Computed values

Task: estimate the DD-RSH-CAM result for Te-site Sb (next to 1 Ag and 2 In) in AgIn4AlTe8 (silver indium aluminum telluride) (space group P-42m) (1 out of 16) (remark: doubtful).
Answer: total spin magnetic moment of the cell 1 μ_B